{"formula": "Si substituting for Al at the coincidence interface of Al3Sc(111) with Ru(0001)", "case": "one solute atom per 0.87 nm², matched at 3:13 surface cells, rotated by 16.1°, Ru strained by 2.7% and 2.7%", "xc": "r²SCAN", "remark": "not checked against measurements; an idealized interface, with no sites tried inside the Ru; the conductor would break within itself first", "E_seg^FS, substitutional solute from bulk Al₃Sc to the Al₃Sc fracture surface (negative = bound) [eV]": -0.56}
{"formula": "Si substituting for Al at the coincidence interface of Al₃Sc(111) with N-terminated WC-type TaN(0001)", "case": "interfacial solute density of one atom per 0.87 nm², 1:4 surface cells in coincidence at 0°, TaN side strained by -1.6% and -1.6%", "xc": "r²SCAN", "remark": "not checked against measurements; an idealized interface, with no sites tried inside the TaN; the conductor would break within itself first; the fracture surfaces are metastable", "E_seg^FS, substitutional solute from bulk Al₃Sc to the Al₃Sc fracture surface (negative = bound) [eV]": -0.57}